Calculated properties

At the r2SCAN level, W-doped Rh Σ5 (310)[001] symmetric tilt grain boundary (fcc) (solute at the most compressed Rh site of the GB, 1 atom per 0.91 nm²) (remark: this method missed its lab check) shows a segregation energy relative to a substitutional site in bulk Rh (negative = favorable segregation) of -0.23 eV.